Relaxed structures from a DFT study of these cases, among others:
- the reaction HF(g) → HF(surface, split or whole) on fluorinated anatase TiO2(101), with 5.2 terminal F and 5.2 bridging F per nm², after adsorbing 0.9 HF per nm²
- the removal of one surface atom as TiF4(g) on fluorinated anatase TiO2(101), with 5.2 terminal F and 5.2 bridging F per nm², after adsorbing 0.9 HF per nm²
- the reaction HF(g) → HF(surface, split or whole) on fluorinated anatase TiO2(101), with 5.2 terminal F and 5.2 bridging F per nm², after adsorbing 1.7 HF per nm²
- the removal of one surface atom as TiF4(g) on fluorinated anatase TiO2(101), with 5.2 terminal F and 5.2 bridging F per nm², after adsorbing 1.7 HF per nm²
- the removal of one surface atom as H2O(g) on fluorinated anatase TiO2(101), with 5.2 terminal F and 5.2 bridging F per nm², after adsorbing 1.7 HF per nm²
- the reaction HF(g) → HF(surface, split or whole) on fluorinated anatase TiO2(101), with 5.2 terminal F and 5.2 bridging F per nm², after adsorbing 3.4 HF per nm²
- the removal of one surface atom as TiF4(g) on fluorinated anatase TiO2(101), with 5.2 terminal F and 5.2 bridging F per nm², after adsorbing 3.4 HF per nm²
- the removal of one surface atom as H2O(g) on fluorinated anatase TiO2(101), with 5.2 terminal F and 5.2 bridging F per nm², after adsorbing 3.4 HF per nm²

They can include metastable forms and reference structures, such as a clean host or a free molecule. Learned potentials proposed many of the starting structures, and made any amorphous part.

The surface at one coverage (F30H6O84Ti48), relaxed in r2SCAN+rVV10 with the first 42 atoms held:
168
Lattice="11.3252 0 0 0 10.2475 0 0 0 35" pbc="T T F"
F 3.767 3.546 2.002
F 7.538 3.544 2.002
F 11.314 3.545 2
F 1.879 8.669 2.002
F 5.65 8.667 2.001
F 9.429 8.669 2.001
F 3.764 1.224 3.089
F 7.542 1.224 3.089
F 11.317 1.224 3.089
F 1.877 6.347 3.089
F 5.652 6.347 3.089
F 9.429 6.348 3.089
Ti 3.766 3.128 3.697
Ti 7.542 3.128 3.697
Ti 11.317 3.127 3.695
Ti 1.878 8.25 3.698
Ti 5.652 8.25 3.696
Ti 9.428 8.251 3.696
O 1.878 3.411 3.979
O 5.653 3.412 3.981
O 9.428 3.411 3.98
O 3.765 8.535 3.982
O 7.541 8.535 3.98
O 11.316 8.536 3.98
O 3.765 4.921 4.495
O 7.541 4.921 4.493
O 11.316 4.92 4.493
O 1.878 10.044 4.495
O 5.653 10.044 4.493
O 9.428 10.045 4.494
Ti 3.766 0.142 4.724
Ti 7.541 0.141 4.724
Ti 11.317 0.142 4.724
Ti 1.879 5.265 4.725
Ti 5.654 5.265 4.725
Ti 9.43 5.266 4.725
O 3.767 1.957 5.402
O 7.542 1.957 5.403
O 11.316 1.958 5.403
O 1.879 7.081 5.402
O 5.655 7.081 5.403
O 9.43 7.081 5.403
O 1.876 4.924 6.568
O 5.655 4.926 6.564
O 9.43 4.923 6.569
O 3.77 10.046 6.567
O 7.538 10.046 6.569
O 11.315 10.049 6.562
Ti 3.771 1.685 7.265
Ti 7.537 1.681 7.267
Ti 11.316 1.683 7.266
Ti 1.878 6.801 7.271
Ti 5.656 6.792 7.275
Ti 9.428 6.8 7.272
O 1.88 2.03 7.463
O 5.654 2.027 7.463
O 9.427 2.03 7.463
O 11.315 7.146 7.466
O 3.766 7.151 7.46
O 7.542 7.15 7.463
O 3.764 3.506 8.031
O 7.543 3.505 8.032
O 11.316 3.508 8.031
O 1.881 8.628 8.023
O 5.654 8.625 8.041
O 9.426 8.627 8.027
Ti 1.88 3.864 8.21
Ti 5.654 3.873 8.228
Ti 9.426 3.864 8.211
Ti 3.768 8.978 8.206
Ti 7.541 8.982 8.215
Ti 11.316 8.985 8.209
O 3.766 0.581 8.9
O 7.541 0.58 8.905
O 11.315 0.596 8.895
O 1.888 5.709 8.912
O 5.653 5.717 8.907
O 9.418 5.704 8.916
O 9.439 3.545 10.102
O 1.868 3.552 10.097
O 5.656 3.563 10.079
O 3.761 8.672 10.103
O 7.546 8.674 10.109
O 11.319 8.683 10.069
Ti 3.78 0.3 10.765
Ti 7.526 0.287 10.779
Ti 11.316 0.288 10.772
Ti 1.868 5.407 10.798
Ti 5.656 5.367 10.815
Ti 9.435 5.403 10.803
O 5.654 0.623 10.948
O 1.881 0.642 10.956
O 9.424 0.641 10.956
O 3.766 5.765 10.983
O 7.542 5.761 10.986
O 11.314 5.757 10.953
O 3.769 2.127 11.479
O 7.537 2.123 11.491
O 1.882 7.24 11.534
O 9.426 7.237 11.53
O 11.314 2.105 11.594
O 5.654 7.235 11.57
Ti 1.885 2.468 11.704
Ti 9.417 2.465 11.704
Ti 3.775 7.581 11.707
Ti 7.534 7.58 11.725
Ti 11.314 7.597 11.722
Ti 5.654 2.466 11.766
O 1.847 4.33 12.443
O 5.653 4.333 12.422
O 3.824 9.479 12.449
O 11.309 9.477 12.38
O 9.445 4.314 12.454
O 7.49 9.473 12.469
O 9.264 2.048 13.586
O 2.038 2.082 13.567
O 5.651 2.156 13.568
O 3.73 7.301 13.628
O 7.591 7.283 13.617
O 11.319 7.333 13.568
Ti 11.32 8.985 14.195
Ti 3.701 9.113 14.243
Ti 5.649 3.811 14.306
Ti 1.919 4.149 14.323
Ti 9.365 4.13 14.336
Ti 7.617 9.084 14.275
F 11.309 3.87 14.4
O 1.871 9.51 14.356
O 9.447 9.483 14.393
O 3.786 4.29 14.473
O 7.506 4.255 14.501
F 5.654 9.183 14.522
O 11.32 0.842 14.869
O 9.362 5.742 15.032
O 1.93 5.757 15.033
O 5.65 5.855 14.985
Ti 1.821 1.107 15.088
Ti 9.502 1.098 15.101
Ti 3.789 6.103 15.242
O 3.698 0.542 15.285
Ti 7.518 6.097 15.28
O 7.645 0.502 15.358
H 4.398 0.765 15.943
F 1.863 2.879 15.893
F 9.461 2.853 15.916
F 3.609 8.028 15.949
F 7.586 7.98 15.927
H 6.937 0.734 16.002
F 5.603 3.172 16.064
F 0.03 8.602 16.111
F 1.479 0.411 16.948
F 5.635 0.769 17.024
F 3.813 5.743 17.024
F 7.461 5.665 17.026
F 9.994 0.366 17.051
H 2.462 8.409 17.456
F 7.409 2.587 17.802
Ti 0.062 9.632 17.85
F 3.87 2.572 17.875
Ti 5.645 2.335 18.073
H 4.865 4.818 18.131
H 6.422 4.819 18.149
O 1.766 8.406 18.139
H 1.572 7.48 18.335
O 5.639 4.363 18.515
F 10.525 8.297 18.585
F 0.251 0.378 19.263
F 5.686 1.656 19.68

The surface at one coverage (F32H8O84Ti48), relaxed in r2SCAN+rVV10 with the first 42 atoms held:
172
Lattice="11.3252 0 0 0 10.2475 0 0 0 35" pbc="T T F"
F 3.767 3.546 2.002
F 7.538 3.544 2.002
F 11.314 3.545 2
F 1.879 8.669 2.002
F 5.65 8.667 2.001
F 9.429 8.669 2.001
F 3.764 1.224 3.089
F 7.542 1.224 3.089
F 11.317 1.224 3.089
F 1.877 6.347 3.089
F 5.652 6.347 3.089
F 9.429 6.348 3.089
Ti 3.766 3.128 3.697
Ti 7.542 3.128 3.697
Ti 11.317 3.127 3.695
Ti 1.878 8.25 3.698
Ti 5.652 8.25 3.696
Ti 9.428 8.251 3.696
O 1.878 3.411 3.979
O 5.653 3.412 3.981
O 9.428 3.411 3.98
O 3.765 8.535 3.982
O 7.541 8.535 3.98
O 11.316 8.536 3.98
O 3.765 4.921 4.495
O 7.541 4.921 4.493
O 11.316 4.92 4.493
O 1.878 10.044 4.495
O 5.653 10.044 4.493
O 9.428 10.045 4.494
Ti 3.766 0.142 4.724
Ti 7.541 0.141 4.724
Ti 11.317 0.142 4.724
Ti 1.879 5.265 4.725
Ti 5.654 5.265 4.725
Ti 9.43 5.266 4.725
O 3.767 1.957 5.402
O 7.542 1.957 5.403
O 11.316 1.958 5.403
O 1.879 7.081 5.402
O 5.655 7.081 5.403
O 9.43 7.081 5.403
O 1.878 4.924 6.568
O 5.651 4.925 6.569
O 9.427 4.922 6.563
O 3.765 10.046 6.562
O 7.54 10.047 6.567
O 11.313 10.049 6.568
Ti 3.767 1.666 7.277
Ti 7.551 1.681 7.265
Ti 11.306 1.689 7.268
Ti 1.888 6.805 7.266
Ti 5.644 6.812 7.269
Ti 9.43 6.79 7.278
O 1.876 2.028 7.461
O 5.658 2.029 7.464
O 9.428 2.028 7.462
O 3.765 7.152 7.461
O 7.539 7.152 7.461
O 11.32 7.152 7.464
O 3.768 3.503 8.03
O 7.54 3.506 8.033
O 11.315 3.506 8.033
O 1.878 8.63 8.032
O 5.652 8.63 8.033
O 9.43 8.627 8.03
Ti 1.88 3.851 8.206
Ti 5.654 3.861 8.194
Ti 9.426 3.883 8.233
Ti 3.764 9.007 8.232
Ti 7.543 8.975 8.206
Ti 11.317 8.985 8.194
O 3.768 0.588 8.903
O 7.553 0.581 8.906
O 11.315 0.589 8.907
O 1.891 5.705 8.906
O 5.653 5.712 8.907
O 9.432 5.711 8.903
O 1.879 3.539 10.093
O 5.645 3.555 10.092
O 9.42 3.555 10.093
O 3.757 8.679 10.092
O 7.542 8.662 10.093
O 11.308 8.678 10.092
Ti 3.768 0.259 10.839
Ti 7.566 0.289 10.77
Ti 11.297 0.302 10.778
Ti 1.904 5.413 10.77
Ti 5.636 5.425 10.778
Ti 9.43 5.383 10.839
O 5.667 0.661 10.945
O 0.005 5.784 10.946
O 1.874 0.647 10.963
O 9.431 0.646 10.97
O 3.768 5.771 10.968
O 7.537 5.771 10.963
O 7.548 2.118 11.544
O 1.885 7.242 11.543
O 3.765 2.111 11.581
O 11.313 2.119 11.556
O 5.65 7.243 11.556
O 9.428 7.235 11.581
Ti 1.874 2.457 11.713
Ti 5.663 2.47 11.672
Ti 0 7.593 11.672
Ti 7.536 7.581 11.714
Ti 9.428 2.515 11.773
Ti 3.765 7.64 11.77
O 1.905 4.316 12.41
O 5.66 4.346 12.43
O 9.469 4.365 12.423
O 7.565 9.439 12.41
O 3.807 9.489 12.423
O 11.32 9.47 12.429
O 5.687 2.168 13.592
O 9.384 2.224 13.619
O 0.026 7.292 13.592
O 3.717 7.347 13.616
O 1.823 2.152 13.65
O 7.485 7.276 13.651
Ti 2 4.035 14.242
Ti 11.228 9.13 14.249
Ti 7.66 9.158 14.244
Ti 5.568 4.008 14.251
Ti 9.47 3.868 14.408
H 2.666 6.48 14.441
Ti 3.804 8.991 14.407
H 8.332 1.354 14.465
O 3.795 4.039 14.453
O 7.594 4.448 14.455
O 11.324 4.423 14.475
O 9.456 9.162 14.452
O 5.659 9.547 14.475
O 1.929 9.569 14.454
O 7.6 0.766 14.801
O 1.941 5.892 14.795
F 11.314 0.675 15.061
Ti 5.692 1.055 15.147
F 5.654 5.799 15.065
Ti 0.037 6.178 15.15
O 3.814 0.861 15.193
Ti 1.992 1.012 15.195
O 9.48 5.986 15.194
Ti 7.66 6.137 15.197
F 5.811 2.907 15.906
F 0.144 8.03 15.907
F 1.745 3.057 15.997
F 7.404 8.182 15.996
F 9.407 3.2 16.058
F 3.743 8.319 16.055
F 6.099 0.443 16.925
F 0.452 5.559 16.922
F 1.692 0.619 16.965
F 7.361 5.744 16.968
F 3.024 5.064 17.231
F 8.673 10.195 17.237
H 9.97 0.547 17.706
H 0.311 0.617 17.662
H 4.316 5.672 17.701
H 5.982 5.749 17.664
Ti 1.576 4.218 18.022
Ti 7.221 9.354 18.026
O 10.804 0.906 18.138
H 10.835 1.915 18.118
F 11.294 3.328 18.084
O 5.147 6.035 18.137
H 5.173 7.043 18.116
F 5.616 8.461 18.081
F 2.515 2.867 18.621
F 8.155 8.002 18.63
F 7.103 0.08 19.458
F 1.46 5.191 19.455

The surface at one coverage (F32H8O84Ti48), relaxed in r2SCAN+rVV10 with the first 42 atoms held:
172
Lattice="11.3252 0 0 0 10.2475 0 0 0 35" pbc="T T F"
F 3.767 3.546 2.002
F 7.538 3.544 2.002
F 11.314 3.545 2
F 1.879 8.669 2.002
F 5.65 8.667 2.001
F 9.429 8.669 2.001
F 3.764 1.224 3.089
F 7.542 1.224 3.089
F 11.317 1.224 3.089
F 1.877 6.347 3.089
F 5.652 6.347 3.089
F 9.429 6.348 3.089
Ti 3.766 3.128 3.697
Ti 7.542 3.128 3.697
Ti 11.317 3.127 3.695
Ti 1.878 8.25 3.698
Ti 5.652 8.25 3.696
Ti 9.428 8.251 3.696
O 1.878 3.411 3.979
O 5.653 3.412 3.981
O 9.428 3.411 3.98
O 3.765 8.535 3.982
O 7.541 8.535 3.98
O 11.316 8.536 3.98
O 3.765 4.921 4.495
O 7.541 4.921 4.493
O 11.316 4.92 4.493
O 1.878 10.044 4.495
O 5.653 10.044 4.493
O 9.428 10.045 4.494
Ti 3.766 0.142 4.724
Ti 7.541 0.141 4.724
Ti 11.317 0.142 4.724
Ti 1.879 5.265 4.725
Ti 5.654 5.265 4.725
Ti 9.43 5.266 4.725
O 3.767 1.957 5.402
O 7.542 1.957 5.403
O 11.316 1.958 5.403
O 1.879 7.081 5.402
O 5.655 7.081 5.403
O 9.43 7.081 5.403
O 1.875 4.924 6.569
O 5.654 4.926 6.564
O 9.431 4.924 6.569
O 3.769 10.048 6.569
O 7.538 10.048 6.569
O 11.316 10.05 6.564
Ti 3.771 1.681 7.264
Ti 7.536 1.681 7.264
Ti 11.316 1.675 7.271
Ti 1.874 6.805 7.265
Ti 5.654 6.799 7.271
Ti 9.434 6.805 7.265
O 1.881 2.03 7.462
O 5.654 2.027 7.465
O 9.427 2.03 7.463
O 3.764 7.154 7.462
O 7.543 7.154 7.463
O 11.316 7.15 7.465
O 3.765 3.505 8.031
O 7.542 3.505 8.031
O 11.316 3.504 8.036
O 1.88 8.629 8.031
O 5.654 8.628 8.036
O 9.428 8.629 8.031
Ti 1.88 3.853 8.216
Ti 5.654 3.871 8.225
Ti 9.428 3.853 8.216
Ti 3.765 8.978 8.215
Ti 7.542 8.978 8.215
Ti 11.316 8.995 8.225
O 3.762 0.586 8.905
O 7.546 0.586 8.905
O 11.316 0.598 8.902
O 1.884 5.71 8.906
O 5.654 5.722 8.902
O 9.424 5.71 8.906
O 1.874 3.555 10.105
O 5.654 3.568 10.081
O 9.433 3.555 10.105
O 3.771 8.678 10.105
O 7.537 8.678 10.105
O 11.316 8.692 10.08
Ti 3.783 0.297 10.769
Ti 7.524 0.297 10.769
Ti 11.316 0.275 10.801
Ti 1.861 5.421 10.77
Ti 5.654 5.399 10.802
Ti 9.446 5.421 10.77
O 5.654 0.641 10.952
O 1.883 0.653 10.971
O 9.425 0.653 10.971
O 3.762 5.777 10.971
O 7.546 5.777 10.971
O 11.316 5.764 10.952
O 3.769 2.127 11.52
O 7.538 2.127 11.52
O 1.876 7.25 11.52
O 9.432 7.25 11.52
O 11.316 2.113 11.598
O 5.654 7.237 11.598
Ti 1.883 2.455 11.73
Ti 9.424 2.455 11.73
Ti 3.762 7.579 11.73
Ti 7.546 7.579 11.73
Ti 5.654 2.489 11.757
Ti 11.316 7.613 11.757
O 1.847 4.355 12.443
O 5.654 4.364 12.404
O 9.46 4.355 12.443
O 3.797 9.479 12.443
O 7.51 9.479 12.443
O 11.316 9.488 12.404
O 1.982 2.178 13.626
O 5.654 2.219 13.585
O 9.325 2.178 13.626
O 3.662 7.302 13.626
O 7.645 7.302 13.626
O 11.316 7.342 13.584
Ti 1.96 4.017 14.245
Ti 9.348 4.017 14.245
Ti 3.685 9.141 14.245
Ti 7.622 9.141 14.245
Ti 5.654 3.869 14.277
Ti 11.316 8.993 14.277
F 11.316 4.072 14.432
O 3.781 4.404 14.428
O 7.527 4.404 14.429
F 5.654 9.196 14.432
O 1.864 9.528 14.428
O 9.443 9.528 14.428
O 11.316 0.826 15.005
O 5.654 5.949 15.005
O 3.734 0.609 15.196
O 7.574 0.609 15.196
O 1.911 5.733 15.196
O 9.396 5.733 15.196
Ti 1.812 1.066 15.321
Ti 9.496 1.066 15.321
Ti 3.833 6.19 15.321
Ti 7.474 6.19 15.321
H 4.42 0.794 15.883
H 6.887 0.794 15.883
F 1.857 2.93 15.916
F 9.451 2.929 15.916
H 1.225 5.918 15.883
H 10.083 5.918 15.883
F 3.788 8.053 15.916
F 7.519 8.053 15.916
F 5.654 3.311 16.054
F 11.316 8.435 16.054
F 5.654 0.844 16.929
F 11.316 5.968 16.929
F 1.742 0.612 17.048
F 9.566 0.612 17.048
F 3.903 5.736 17.048
F 7.405 5.736 17.048
F 3.897 2.642 17.805
F 7.411 2.642 17.805
F 1.748 7.765 17.805
F 9.559 7.765 17.805
Ti 5.654 2.36 18.056
Ti 11.316 7.484 18.056
H 4.876 4.837 18.294
H 6.432 4.837 18.294
H 0.769 9.961 18.295
H 10.539 9.961 18.294
O 5.654 4.355 18.627
O 11.317 9.479 18.627
F 5.654 1.595 19.619
F 11.317 6.719 19.619
